Compound & System & Theory & Remark & Result \\
\hline
amorphous InGaZnO$_4$ (a-InGaZnO$_4$) & O atom (neighbours Ga at 1.82 Å (which has 4 O), Ga at 1.86 Å (4 O), In at 2.23 Å (6 O); 2.54 Å from the defect) at an O vacancy holding one H (charge +1; as H on metal; the missing O was bonded to 1 In, 1 Ga and 2 Zn; nearest metals Ga at 2.0 Å, Zn at 2.2 Å, Zn at 2.4 Å, In at 3.0 Å and Ga at 3.1 Å) & r²SCAN & such values missed their lab check; a learned potential made the glass & NQCC C_Q for ¹⁷O 5.22 MHz; EFG tensor asymmetry 0.55 \\
In-Ga-Zn oxide (amorphous, 1:3:6 metal atomic ratio) & O atom (bonded to 1 Ga and 3 Zn; 2.47 Å from the defect) at an O vacancy holding one H (charge -1; as H on metal; the missing O was bonded to 1 Ga and 3 Zn; nearest metals Zn at 1.4 Å, Zn at 1.4 Å, Zn at 1.6 Å, Zn at 3.4 Å and Zn at 3.4 Å) & LAK on r2SCAN geometries & such values missed their lab check; a learned potential made the glass; metals trap two of the electrons, and in HSE06 such forms are almost never as stable as charge +1; the sign means little, as η is near 1 & NQCC C_Q for ¹⁷O 3.77 MHz \\
a-InGaO (In:Ga = 1:1) & O atom (bonded to 2 In and 2 Ga; 3.56 Å from the defect) at interstitial H (charge -1; as a hydroxyl; nearest metals Ga at 2.4 Å, Ga at 2.4 Å, Ga at 2.6 Å, In at 2.9 Å and In at 3.1 Å) & LAK on r2SCAN geometries & such values missed their lab check; a learned potential made the glass; it may ionize in a larger cell; metals trap two of the electrons, and in HSE06 such forms are almost never as stable as charge +1; includes a lasting rearrangement of the glass & NQCC C_Q for ¹⁷O 3.78 MHz \\